Simulation summary

HCl* on Si-terminated t-MoSi₂(112) / rev-vdW-DF2 (remark: this method missed its lab check on binding energies) / adsorption Gibbs free energy ΔG_ads(T, p) at T = 200 °C and p = 10 Pa, harmonic approximation 0.69 eV / adsorption Gibbs free energy ΔG_ads(T, p) at T = 300 °C and p = 10 Pa, harmonic approximation 0.88 eV / adsorption Gibbs free energy ΔG_ads(T, p) at T = 400 °C and p = 10 Pa, harmonic approximation 1.08 eV
MoOBr₂* on Mo(321) / optB88-vdW//rev-vdW-DF2 (remark: the same calculation in rev-vdW-DF2 missed its lab check on binding energies; a pose with a barely broken bond is lower; some starts fell apart, so it may be short-lived) / adsorption Gibbs free energy ΔG_ads(T, p) at T = 200 °C and p = 10 Pa, harmonic approximation -4.84 eV / adsorption Gibbs free energy ΔG_ads(T, p) at T = 300 °C and p = 10 Pa, harmonic approximation -4.54 eV / adsorption Gibbs free energy ΔG_ads(T, p) at T = 400 °C and p = 10 Pa, harmonic approximation -4.24 eV
cyclo[CH(SiCl₃)CHCHCHCH] adsorbed on Si-terminated C54-TiSi₂(111) / rev-vdW-DF2 (remark: this method missed its lab check on binding energies) / adsorption Gibbs free energy ΔG_ads(T, p) at T = 200 °C and p = 10 Pa, harmonic approximation 0.70 eV / adsorption Gibbs free energy ΔG_ads(T, p) at T = 300 °C and p = 10 Pa, harmonic approximation 1.00 eV / adsorption Gibbs free energy ΔG_ads(T, p) at T = 400 °C and p = 10 Pa, harmonic approximation 1.30 eV
Ru(EtCp)(dmpd) adsorbed on Ru(10-15), dmpd: 2,4-dimethylpentadienyl / rev-vdW-DF2 (remark: this method missed its lab check on binding energies) / adsorption Gibbs free energy ΔG_ads(T, p) at T = 200 °C and p = 10 Pa, harmonic approximation -2.82 eV / adsorption Gibbs free energy ΔG_ads(T, p) at T = 300 °C and p = 10 Pa, harmonic approximation -2.54 eV / adsorption Gibbs free energy ΔG_ads(T, p) at T = 400 °C and p = 10 Pa, harmonic approximation -2.26 eV
Si₂H₆ on a NiSi(010) surface terminated by both Ni and Si atoms (indexed with b < a < c) / rev-vdW-DF2 (remark: this method missed its lab check on binding energies) / adsorption Gibbs free energy ΔG_ads(T, p) at T = 200 °C and p = 10 Pa, harmonic approximation 0.24 eV / adsorption Gibbs free energy ΔG_ads(T, p) at T = 300 °C and p = 10 Pa, harmonic approximation 0.48 eV / adsorption Gibbs free energy ΔG_ads(T, p) at T = 400 °C and p = 10 Pa, harmonic approximation 0.73 eV